Computed values

Rb$_{3}$Li$_{2}$NpCl$_{9}$ (rubidium lithium neptunium chloride) [#164]
functional: r²SCAN+rVV10
Np-site μ$_{spin}$ magnitude (incl. SOC): 2.70 μB
total spin moment (SOC included): 2.87 μB per formula unit

Ca$_{2}$LiNS [#123]
functional: r²SCAN shifted to the HSE06 gap
ordinary-ray index of refraction at a wavelength of 589 nm: 2.51
index of refraction for c-polarized light (589 nm): 2.21

CaPd$_{2}$GaSi (calcium palladium gallium silicide) [#129]
functional: r2SCAN meta-GGA
bulk modulus B: 106 GPa

NiAs-type scandium monotelluride
functional: r²SCAN+rVV10
imaginary part of the interband dielectric function at 0.5 eV: 30
imaginary part of the interband dielectric function at 0.75 eV: 26
imaginary part of the interband dielectric function at 1 eV: 19
imaginary part of the interband dielectric function at 1.25 eV: 13
imaginary part of the interband dielectric function at 1.5 eV: 11
imaginary part of the interband dielectric function at 2 eV: 4.3